[r²SCAN] SnPb3S3Se in R3m, (11-20) surface plane, 10.4 Å film (remark: doubtful: the cell's symmetry or starting geometry may have kept it from a lower structure): ionization potential (IP) = 4.55 eV
[DFT-LDA] SbSe2 in C2/m, nanosheet, 1 layer: ionization potential (IP) = 5.08 eV
[r²SCAN] TcSrO3, thin film exposing the (110) face, about 10 Å thick (on the ordered crystal's own axes), with S for the outermost O: ionization potential (IP) = 4.53 eV
[HSE] SnCsSb in P63mc, (11-20) surface plane, 6.7 Å film: ionization potential (IP) = 3.14 eV
[HSE12] Bi2Ge2O7 in C2/m, (110) surface plane, 11.3 Å film: ionization potential (IP) = 7.15 eV
[r2SCAN+D3(BJ)] vanadium(III) chloride (VCl3) in C2/m, nanosheet, 1 layer (remark: doubtful): ionization potential (IP) = 6.64 eV
[WC] Cu2TlKCl4 in I222, (010) surface plane, 11.0 Å film: ionization potential (IP) = 5.93 eV
[r²SCAN] MgCd2O3 in Cc, (010) surface, 5.2 Å film: ionization potential (IP) = 5.74 eV